Simulation summary

[DFT-PBEsol] WMo2 (Cmmm, no. 65): phonon-limited resistivity at 300 K = 6.0 μΩ cm
[HISS] HfTi5N6 (P-6m2, no. 187): volume = 9.6 Å³ per atom
[r2SCAN+D3(BJ)] 4Ha-TaSe2, -2% biaxial strain in the (0001) plane: density of states within about 0.4 eV of the Fermi level = 0.617 states/eV per atom, energy relative to the unstrained cell = 12.83 meV/atom, mean in-plane stress, positive in tension = -4.822 GPa
[DFT-HSE06] MgPb2SSe2 (Cmc21): theoretical band gap = 1.75 eV
[LAK] AlGeO3 (P-31m, no. 162), at 10 GPa: volume = 11.2 Å³ per atom
[SCAN+rVV10] CsKOsO4 (I-4, no. 82): theoretical smallest direct gap = 1.831 eV
[DFT (LDA)] CdPb3S4 (Pm-3m): volume = 23.3 Å³ per atom
[DFT-r2SCAN] BeCdZn2S4 (Amm2, no. 38): density = 4.023 g/cm³, mean distance to the nearest neighbour = 2.253 Å, lattice constant a = 3.798 Å, lattice constant b = 7.688 Å, lattice constant c = 10.76 Å, mean distance from the Be site to its 4 nearest neighbours = 2.214 Å
[DFT-r2SCAN] Sn3Si5 (Cm, no. 8): theoretical band gap = 0.36 eV
[HSE12s+SOC] Rh3Ag2Sb (P-3m1): volume = 15.6 Å³ per atom
[DFT-PBEsol] NaB2NbO6 (R-3, no. 148): shear modulus (Hill average) = 38.10 GPa, Young's modulus (Hill average) = 93.59 GPa, elastic constant C11 = 198.7 GPa, elastic constant C12 = 17.21 GPa, elastic constant C13 = 20.94 GPa
[optB88-vdW] ZrIrAuIn (F-43m, no. 216): formation energy = -0.46 eV per atom